First-principles data

* ZrPd3 (space group Pm-3m): r2SCAN absorption of a small sphere in water (400 to 700 nm) 7.1 μm²/μm³, absorption of a small sphere in water (700 to 1350 nm) 1.7 μm²/μm³